Computed values

| crystal | symmetry | case | functional | result |
|---|---|---|---|---|
| ZnGa3ON3 | P1 | - | r²SCAN + spin-orbit coupling | valence-band spin splitting 0.00 meV; k-linear spin-splitting coefficient of the valence band 0.08 eV Å; conduction-band spin splitting 0.00 meV |
| Ag3TaTe2Se2 | Cmm2 | - | r²SCAN+rVV10 | rate of change of the band gap with pressure -41.2 meV/GPa; theoretical change in band gap per unit volumetric strain 0.98 eV; theoretical aV (lowest direct gap) 0.59 eV; hydrostatic bulk modulus 23.7 GPa |
| CsRb2GdF6 | C2/m | - | r²SCAN | onset of opposite-spin states below the top of the valence band 0.76 eV; width of the fully spin-polarized energy window above the CBM 0.05 eV |
| Li(NH3)2NH2 | C222_1 | - | r²SCAN+rVV10 | mean Bader atomic volume of lithium 3.3 Å^3; mean Bader atomic volume of nitrogen 18.0 Å^3; mean Bader atomic volume of hydrogen 3.8 Å^3 |
| RuZnSn | I4/mmm | - | r²SCAN | Drude plasma frequency 3.44 eV; √⟨v_F²⟩ 3.70 ×10⁵ m/s; figure of merit ρ0λ 16.9 ×10⁻¹⁶ Ω m²; lowest free-carrier plasma energy 2.39 eV; largest principal value of ωp 3.86 eV; resistivity–mean free path product along the best axis 12.9 ×10⁻¹⁶ Ω m² |
| LaIrZnGe2 | I-4m2 | 193Ir Mössbauer resonance | r²SCAN | isomeric shift of iridium referred to Ir metal -0.48 mm/s |
| YBiCl6 | C2 | - | r²SCAN+rVV10 shifted to the HSE06 gap | refractive index along c* at a wavelength of 589 nm 1.91; refractive index at 589 nm for light polarized along a 1.98; refractive index n along [010] at λ = 589 nm 1.98 |
| CaIr2Al2 | P4/mbm | - | r²SCAN | reflectance (λ = 450 nm) 40 %; reflectance (λ = 550 nm) 42 %; reflectance (λ = 633 nm) 50 %; reflectance (λ = 650 nm) 51 % |